Computed values

zirconium palladium arsenide ZrPdAs [P-62m] / r2SCAN meta-GGA / interband ε2 (0.5 eV): 41 / interband ε2 (0.75 eV): 23 / interband ε2 (1 eV): 17 / interband ε2 (1.25 eV): 21 / interband ε2 (1.5 eV): 18 / interband ε2 (2 eV): 18
B2FeRh3Ru2Sc2 [Pbam] / r2SCAN meta-GGA / volume: 13.0 Å³ per atom
O19P2W5 [P2_1] / r2SCAN+U / net moment: 0.01 μB per atom
intermetallic Mg5Rh6Ga [Immm] / r2SCAN meta-GGA / electrons per atom (filled shells, Rh 4d): 8.8 / band centre from the Fermi level (filled shells, Rh 4d): -1.87 eV / electrons per atom (filled shells, Ga 4s): 1.2 / band centre from the Fermi level (filled shells, Ga 4s): -6.89 eV / electrons per atom (filled shells, Ga 4p): 2.4 / band centre from the Fermi level (filled shells, Ga 4p): -3.39 eV